Formula & Space group & Case & Functional & Remark & Result \\
\hline
CHCHC(O)CHCCHC* → CCHC(O)CHCCHC* + H* on Ru(0001) & - & - & harmonic transition-state theory on r2SCAN+rVV10//rev-vdW-DF2 & the same calculation in rev-vdW-DF2 missed its lab check on barriers & base-10 logarithm of the forward reaction rate constant in s⁻¹ at 200 °C 11.4; base-10 logarithm of the forward reaction rate constant in s⁻¹ at 300 °C 11.8; base-10 logarithm of the forward reaction rate constant in s⁻¹ at 400 °C 12.0; base-10 logarithm of the per-site reverse rate constant in s⁻¹ at 300 °C and unit coverages 7.5 \\
low-density amorphous InGaZnO4 (5.24 g/cm³) & - & O atom (bonded to 1 In, 1 Ga and 2 Zn; 2.58 Å from the defect) at interstitial H (charge +1; as a hydroxyl; nearest metals Ga at 2.4 Å, Zn at 2.5 Å, In at 2.9 Å, Zn at 2.9 Å and Zn at 3.0 Å) & LAK on r2SCAN geometries & such values missed their lab check; a learned potential made the glass; includes a lasting rearrangement of the glass & nuclear quadrupole coupling constant C_Q of ¹⁷O -2.23 MHz \\
a-InGaZnO (In:Ga:Zn = 2:3:1) & - & O atom (bonded to 1 In and 3 Ga at 1.84 to 2.25 Å), non-defective cell, melt-quench realization 1 & DFT-r2SCAN & such values missed their lab check; a learned potential made the glass & nuclear quadrupole coupling constant C_Q of ¹⁷O 3.34 MHz; η_Q 0.68 \\
aqueous Si(OH)-Si under the dimer of a nine-atom cage cut from Si(100) and capped with H & - & starting species, no attack yet on the dash-marked bond & ωB97M-V/SMD//B3LYP-D4 & - & WBI of the Si–Si bond to the leaving group 0.94; IAO charge on the central Si atom 0.56 e; IAO atomic charge on the departing Si atom 0.19 e; highest occupied MO energy -8.771 eV; LUMO level (possibly a diffuse orbital) 0.024 eV \\
SiH2(NMe2)2 adsorbed on α-cristobalite SiO2(101) with 2.4 OSiMe3 and 2.4 OH per nm² & - & undissociated, 0.61 molecules/nm² & HSE06-D3//r2SCAN+rVV10 & not checked against measurements; distant slab atoms move, so it may depend on the cell's size; one of several forms of this termination & adsorption energy (negative if bound) -0.68 eV \\
gas-phase ion-pair formation e⁻ + Sn(tBu)(NMe2)2 → Sn(tBu)(NMe2)⁺ + NMe2⁻ + e⁻ & - & - & PBE0-D3(BJ)//ωB97X-D3(BJ) & not checked against measurements & reaction threshold energy from thermochemistry at 0 K 7.60 eV \\
gas-phase oxidative addition Ir(MeCp) + H2O → IrH(MeCp)(OH) & - & - & transition-state theory with Eckart tunneling on PW6B95-D3(BJ)//ωB97X-D3(BJ) & the same calculation in ωB97M-V missed its lab check on rates; needs a change of spin, so may be far slower; overstated, as the saddle lies below the reactants; may be far slower at low pressure; strong spin-orbit coupling is left out & log10 of the HPL rate coefficient (cm³ molecule⁻¹ s⁻¹) on the singlet PES at 100 °C -9.3; log10 of the HPL rate coefficient (cm³ molecule⁻¹ s⁻¹) on the singlet PES at 200 °C -9.3; log10 of the HPL rate coefficient (cm³ molecule⁻¹ s⁻¹) on the singlet PES at 300 °C -9.5; log10 of the HPL rate coefficient (cm³ molecule⁻¹ s⁻¹) on the singlet PES at 400 °C -9.9 \\
Si(110) slab with H atoms on the remaining surface sites & - & band of the antisymmetric C-H stretch of CH3 bonded to Si (2 modes per cell) at the reacting site after the step SiH3CH3(g) → SiH2CH3* + H* (at two bonded surface atoms (bare Si and bare Si)), 1.3 nm² per periodic cell & r2SCAN+rVV10 & the product may have lower forms & ω_harm (lowest mode of the band) 3107 1/cm; ν̃_harm of the band's highest-wavenumber component 3111 1/cm \\
Ir self-diffusion along the Σ5 (310)[001] symmetric tilt grain boundary in fcc Ir & - & - & DFT-PBEsol & the same calculation in r2SCAN missed its lab check & E_a along [001], with any defect formation energy included 2.19 eV; E_a along [1-30], with any defect formation energy included 2.11 eV; activation energy difference relative to bulk diffusion, along the easiest direction -2.59 eV \\
single Cu atom on freestanding pristine monolayer 1H-MoTe2 & - & - & r2SCAN+rVV10 & this method missed its lab check & binding strength at the deepest site, measured from the isolated atom (positive if bound) 2.14 eV; relative energy of the permeation transition state (reference: isolated atom) -1.17 eV; lowest-energy-site energy with respect to bulk copper 2.00 eV; energy relative to bulk Cu at the transition state for passing through 2.97 eV \\
monoclinic HfO2 & P21/c & C on O's site next to N on O's site, charge 0, spin 1/2, on the O site with 4 Hf at a mean 2.20 Å and the O site with 3 Hf at a mean 2.08 Å, about C1 symmetry, nucleus: Hf with 6 O at 2.07 to 2.19 Å and 1 N at 2.35 Å, 2.99 Å from the atom with the most spin & PBEsol on HSE06 geometries & this charge is never the stable one & ∫(ρ↑ − ρ↓) dV over the atom's Voronoi cell 0.032 electrons \\
the reaction C2H6* → C2H5* + H* on Al/Ir-terminated IrAl(110) & - & - & harmonic transition-state theory on RPBE//rev-vdW-DF2 & the reactant is unbound in this method, so this means little & base-10 logarithm of the forward reaction rate constant in s⁻¹ at 200 °C 2.8; base-10 logarithm of the forward reaction rate constant in s⁻¹ at 300 °C 4.3; base-10 logarithm of the forward reaction rate constant in s⁻¹ at 400 °C 5.3 \\